At the hybrid DFT (HSE06) level, monoclinic Cu₂GeO₄Zn in P2/c shows a magnetic moment of 0.00 μB/atom.